PET-OMat-S (machine-learned potential) predicts that cesium potassium tantalum chloride (Cs3KTa2Cl12) in P-4m2, no. 115 has a formation energy of -1.85 eV/atom. HSEsol gives a (010)-cut slab of calcium fluoride (CaF2) (~7 Å thick, outermost F replaced by Br) an ionization energy of 8.43 eV. MACE-MPA-0+D3(BJ) (machine-learned potential) gives substitutional I on the Se site in In2SeS in R3m, no. 160 (1-in-7 replacement) a substitution energy of -0.12 eV. SevenNet-l3i5 (machine-learned potential) gives a neutral O-site vacancy (site 1 of 5) in B-type Sc2O3 in C2/m, no. 12 (supercell of 45 atoms, under scandium-rich conditions) a formation energy of 0.34 eV.